Calculations on a thin film exposing the (0001) face of iron cobalt germanide (Fe2Co2Ge) (film thickness ~12 Å, plane indexed on the ordered lattice, Ni replacing the outermost Fe atoms) with r²SCAN yield a N(E) within ~0.2 eV of EF of 0.597 states/eV per atom, a spin polarisation in the vicinity of the Fermi level of -40.64 % and a largest atomic spin magnetic moment of 2.874 μ_B.